{"formula": "Sr2ZnAs2", "sg": "Pmmn", "xc": "r2SCAN+rVV10", "low-frequency dielectric constant": 18.3}
{"formula": "Ca2H2(CN2)", "sg": "P-3m1", "xc": "r2SCAN+rVV10", "low-frequency dielectric constant": 7.8}
{"formula": "triclinic Ga2 O7 Si2", "sg": "P-1, no. 2", "xc": "DFT-r2SCAN", "low-frequency dielectric constant": 8.0}
{"formula": "Ba2CaPbF8", "sg": "I4/mmm", "xc": "DFT-r2SCAN", "low-frequency dielectric constant": 14.7}